Simulation summary

Hf<sub>4</sub>PTe<sub>5</sub> (space group C2/m) was studied in r²SCAN+rVV10, where its density of electronic states at ε<sub>F</sub> equals 0.27 per eV per atom.